Simulation summary

amorphous In-Zn oxide (In:Zn = 2:1), Zn atom (bonded to 4 O; 3.74 Å from the defect) at interstitial H (charge -1; as a hydroxyl; nearest metals Zn at 2.5 Å, In at 2.5 Å, Zn at 2.5 Å, In at 2.9 Å and Zn at 3.1 Å)
functional: r2SCAN meta-GGA
remark: not checked against measurements; a learned potential made the glass; it may ionize in a larger cell; metals trap two of the electrons, and in HSE06 such forms are almost never as stable as charge +1; without the cell's charged background, about 0.2 eV higher per unit of positive charge; with the core hole its sign may differ
initial-state Zn 1s binding-energy shift (relative to its element's mean in the defect-free film): 0.06 eV
initial-state Zn 1s binding-energy shift (relative to the same atom without the defect): 0.10 eV